| compound | case | functional | remark | result |
|---|---|---|---|---|
| freestanding (001)-oriented ZrO$_{2}$ thin film 8 cation layers thick, cut from the ferroelectric orthorhombic Pca2_1 phase | P ∥ c, 2 H$_{2}$O(ads) per face and 1 H⁺ transferred (+ face → − face) per 27 Å² cell | r2SCAN+rVV10 | not checked against measurements | effective coordination number in cation layer 7 (counted from the polarization's positive face) 6.7; effective coordination number in cation layer 8 (counted from the polarization's positive face) 6.7 |
| reaction Ir(acac)2* → Ir(CH3C(O)CHC(CH2)O)(acac)* + H* on Al/Ir-terminated IrAl(110) | acac: acetylacetonate | rev-vdW-DF2 | this method missed its lab check | activation barrier from the adsorbed reactant 0.42 eV |